Simulation summary

Li4CuGa2SbS8(120) in Pc, #7 by r²SCAN+rVV10 => surface energy 0.5 J/m²
Rb7Ga(BF4)Br7 in R3m, #160 by hybrid DFT (HSE06) => theoretical band gap 4.8 eV